Computed values

crystal	system	functional	remark	result
gas-phase protolysis Pt(CH3)2Cp(OH) + H2O → Pt(CH3)Cp(OH)2 + CH4	-	transition-state theory with Eckart tunneling on PW6B95-D3(BJ)//ωB97X-D3(BJ)	the same calculation in ωB97M-V missed its lab check on rates; part of the path wasn't followed, so the barrier may be higher	log₁₀ of the rate coefficient in cm³ molecule⁻¹ s⁻¹ at 100 °C in the high-pressure limit -38.7; log₁₀ of the rate coefficient in cm³ molecule⁻¹ s⁻¹ at 200 °C in the high-pressure limit -33.5; log₁₀ of the rate coefficient in cm³ molecule⁻¹ s⁻¹ at 300 °C in the high-pressure limit -30.0; log₁₀ of the rate coefficient in cm³ molecule⁻¹ s⁻¹ at 400 °C in the high-pressure limit -27.6
MoO(CH₃O)Cl₃ + CH₃OH → MoO(CH₃O)₂Cl₂ + HCl (gas-phase protonolysis)	-	transition-state theory with Eckart tunneling on PBE0-D3(BJ)//ωB97X-D3(BJ)	the same calculation in ωB97M-V missed its lab check on rates	log₁₀ of the rate coefficient in cm³ molecule⁻¹ s⁻¹ at 100 °C in the high-pressure limit -14.7; log₁₀ of the rate coefficient in cm³ molecule⁻¹ s⁻¹ at 200 °C in the high-pressure limit -14.7; log₁₀ of the rate coefficient in cm³ molecule⁻¹ s⁻¹ at 300 °C in the high-pressure limit -14.6; log₁₀ of the rate coefficient in cm³ molecule⁻¹ s⁻¹ at 400 °C in the high-pressure limit -14.5
the gas-phase protolysis Ta(CH3O)Br4 + CH3OH → Ta(CH3O)2Br3 + HBr	-	transition-state theory with Eckart tunneling on PW6B95-D3(BJ)//ωB97X-D3(BJ)	the same calculation in ωB97M-V missed its lab check on rates; overstated, as the saddle lies below the reactants	log₁₀ of the rate coefficient in cm³ molecule⁻¹ s⁻¹ at 100 °C in the high-pressure limit -14.4; log₁₀ of the rate coefficient in cm³ molecule⁻¹ s⁻¹ at 200 °C in the high-pressure limit -14.5; log₁₀ of the rate coefficient in cm³ molecule⁻¹ s⁻¹ at 300 °C in the high-pressure limit -14.5; log₁₀ of the rate coefficient in cm³ molecule⁻¹ s⁻¹ at 400 °C in the high-pressure limit -14.5
gas-phase protolytic ligand exchange between Al(CH₃)₂Cl and HN(CH₃)₂ forming Al(N(CH₃)₂)(CH₃)Cl and CH₄	-	transition-state theory with Eckart tunneling on r2SCAN-D4//ωB97X-D3(BJ)	the same calculation in ωB97M-V missed its lab check on rates	log₁₀ of the rate coefficient in cm³ molecule⁻¹ s⁻¹ at 100 °C in the high-pressure limit -13.8; log₁₀ of the rate coefficient in cm³ molecule⁻¹ s⁻¹ at 200 °C in the high-pressure limit -14.0; log₁₀ of the rate coefficient in cm³ molecule⁻¹ s⁻¹ at 300 °C in the high-pressure limit -14.1; log₁₀ of the rate coefficient in cm³ molecule⁻¹ s⁻¹ at 400 °C in the high-pressure limit -14.1
vapor-phase conversion of SiHCl₂CH₂CH₃ and Zn(C₂H₅)₂ into SiCl₂(CH₂CH₃)₂ and ZnH(C₂H₅) by exchange of ligands	-	transition-state theory with Eckart tunneling on PBE0-D3(BJ)//ωB97X-D3(BJ)	not checked against measurements	log₁₀ of the rate coefficient in cm³ molecule⁻¹ s⁻¹ at 100 °C in the high-pressure limit -30.8; log₁₀ of the rate coefficient in cm³ molecule⁻¹ s⁻¹ at 200 °C in the high-pressure limit -27.8; log₁₀ of the rate coefficient in cm³ molecule⁻¹ s⁻¹ at 300 °C in the high-pressure limit -25.8; log₁₀ of the rate coefficient in cm³ molecule⁻¹ s⁻¹ at 400 °C in the high-pressure limit -24.3
MoBr₄ + SiH₂Cl₂ → Mo(SiHCl₂)Br₃ + HBr (silylation, gas phase)	-	transition-state theory with Eckart tunneling on r2SCAN-D4//ωB97X-D3(BJ) (ωB97X-V for some structures)	not checked against measurements	log₁₀ of the rate coefficient in cm³ molecule⁻¹ s⁻¹ at 100 °C in the high-pressure limit -30.6; log₁₀ of the rate coefficient in cm³ molecule⁻¹ s⁻¹ at 200 °C in the high-pressure limit -27.1; log₁₀ of the rate coefficient in cm³ molecule⁻¹ s⁻¹ at 300 °C in the high-pressure limit -24.8; log₁₀ of the rate coefficient in cm³ molecule⁻¹ s⁻¹ at 400 °C in the high-pressure limit -23.1
RuCl₄ + HI → RuHCl₄I (gas phase, oxidative addition)	-	transition-state theory with Eckart tunneling on ωB97M-V//ωB97X-D3(BJ)	this method missed its lab check on rates; a ground state's spin is unsure; spin-contaminated; needs a change of spin, so may be far slower; a far lower saddle may exist; may be far slower at low pressure; a path in another spin may be far faster	log10 k_HPL (triplet pathway, T = 100 °C, k in cm³/molecule/s) -32.7; log10 k_HPL (triplet pathway, T = 200 °C, k in cm³/molecule/s) -28.3; log10 k_HPL (triplet pathway, T = 300 °C, k in cm³/molecule/s) -25.5; log10 k_HPL (triplet pathway, T = 400 °C, k in cm³/molecule/s) -23.4
gas-phase ligand exchange SiH3N(CH3)2 + SiH(CH3)3 → SiH4 + Si(CH3)3(N(CH3)2)	-	transition-state theory with Eckart tunneling on ωB97M-V//ωB97X-D3(BJ)	not checked against measurements	log₁₀ of the rate coefficient in cm³ molecule⁻¹ s⁻¹ at 100 °C in the high-pressure limit -32.4; log₁₀ of the rate coefficient in cm³ molecule⁻¹ s⁻¹ at 200 °C in the high-pressure limit -28.9; log₁₀ of the rate coefficient in cm³ molecule⁻¹ s⁻¹ at 300 °C in the high-pressure limit -26.6; log₁₀ of the rate coefficient in cm³ molecule⁻¹ s⁻¹ at 400 °C in the high-pressure limit -25.0
the gas-phase silylation Co(CH2CHCH2)(CO)3 + SiHCl3 → Co(SiCl3)(CO)3 + CH3CHCH2	-	transition-state theory with Eckart tunneling on PW6B95-D3(BJ)//ωB97X-D3(BJ)	not checked against measurements; part of the path wasn't followed, so the barrier may be higher	log₁₀ of the rate coefficient in cm³ molecule⁻¹ s⁻¹ at 100 °C in the high-pressure limit -26.0; log₁₀ of the rate coefficient in cm³ molecule⁻¹ s⁻¹ at 200 °C in the high-pressure limit -23.7; log₁₀ of the rate coefficient in cm³ molecule⁻¹ s⁻¹ at 300 °C in the high-pressure limit -22.2; log₁₀ of the rate coefficient in cm³ molecule⁻¹ s⁻¹ at 400 °C in the high-pressure limit -21.1
gas-phase reaction Hf(MeCp)2(CH3)2 + Si(NH2)4 → Hf(MeCp)(CH3)2(NH2) + Si(NH2)3(cyclo[C(CH3)CHCHCHCH])	second reactant: a molecular model of an amino group; surface modeled: silicon nitride	transition-state theory with Eckart tunneling on PW6B95-D3(BJ)//ωB97X-D3(BJ)	not checked against measurements; another of the model's groups binds in the highest saddle, which may lie too low	log₁₀ of the rate coefficient in cm³ molecule⁻¹ s⁻¹ at 100 °C in the high-pressure limit -40.0; log₁₀ of the rate coefficient in cm³ molecule⁻¹ s⁻¹ at 200 °C in the high-pressure limit -35.1; log₁₀ of the rate coefficient in cm³ molecule⁻¹ s⁻¹ at 300 °C in the high-pressure limit -31.8; log₁₀ of the rate coefficient in cm³ molecule⁻¹ s⁻¹ at 400 °C in the high-pressure limit -29.5
vapor-phase conversion of Al(CH₃)₂Cl and SiH₂I₂ into Al(CH₃)ClI and SiH₂ICH₃ by exchange of ligands	-	transition-state theory with Eckart tunneling on PBE0-D3(BJ)//ωB97X-D3(BJ)	not checked against measurements	log₁₀ of the rate coefficient in cm³ molecule⁻¹ s⁻¹ at 100 °C in the high-pressure limit -26.0; log₁₀ of the rate coefficient in cm³ molecule⁻¹ s⁻¹ at 200 °C in the high-pressure limit -23.8; log₁₀ of the rate coefficient in cm³ molecule⁻¹ s⁻¹ at 300 °C in the high-pressure limit -22.4; log₁₀ of the rate coefficient in cm³ molecule⁻¹ s⁻¹ at 400 °C in the high-pressure limit -21.3
vapor-phase conversion of SnH₃(CH₃) and SiH₄ into SnH₄ and SiH₃CH₃ by exchange of ligands	-	transition-state theory with Eckart tunneling on r2SCAN-D4//ωB97X-D3(BJ)	not checked against measurements	log₁₀ of the rate coefficient in cm³ molecule⁻¹ s⁻¹ at 100 °C in the high-pressure limit -49.6; log₁₀ of the rate coefficient in cm³ molecule⁻¹ s⁻¹ at 200 °C in the high-pressure limit -41.8; log₁₀ of the rate coefficient in cm³ molecule⁻¹ s⁻¹ at 300 °C in the high-pressure limit -36.7; log₁₀ of the rate coefficient in cm³ molecule⁻¹ s⁻¹ at 400 °C in the high-pressure limit -33.1
Zr(OH)₂Cl₂ + H₂O → Zr(OH)₃Cl + HCl (gas-phase protonolysis)	-	transition-state theory with Eckart tunneling on CCSD(T)//ωB97X-D3(BJ)	the same calculation in ωB97M-V missed its lab check on rates; its basis overbinds saddles with such heavy atoms, so the barrier is probably too low	log₁₀ of the rate coefficient in cm³ molecule⁻¹ s⁻¹ at 100 °C in the high-pressure limit -16.7; log₁₀ of the rate coefficient in cm³ molecule⁻¹ s⁻¹ at 200 °C in the high-pressure limit -15.9; log₁₀ of the rate coefficient in cm³ molecule⁻¹ s⁻¹ at 300 °C in the high-pressure limit -15.4; log₁₀ of the rate coefficient in cm³ molecule⁻¹ s⁻¹ at 400 °C in the high-pressure limit -15.0
gas-phase protolysis of the aluminum complex Al(N(CH₃)₂)3 by N₂H₄ to give Al(N(CH₃)₂)2(NH₂NH) + HN(CH₃)₂	-	transition-state theory with Eckart tunneling on r2SCAN-D4//ωB97X-D3(BJ)	the same calculation in ωB97M-V missed its lab check on rates; a lower saddle may exist; overstated, as the saddle lies below the reactants	log₁₀ of the rate coefficient in cm³ molecule⁻¹ s⁻¹ at 100 °C in the high-pressure limit -9.7; log₁₀ of the rate coefficient in cm³ molecule⁻¹ s⁻¹ at 200 °C in the high-pressure limit -10.5; log₁₀ of the rate coefficient in cm³ molecule⁻¹ s⁻¹ at 300 °C in the high-pressure limit -11.0; log₁₀ of the rate coefficient in cm³ molecule⁻¹ s⁻¹ at 400 °C in the high-pressure limit -11.4